Computed values

## Rh2 W1(001) in No. 141, 5.7 Å thick film
r2SCAN+SOC results
work function: 4.90 eV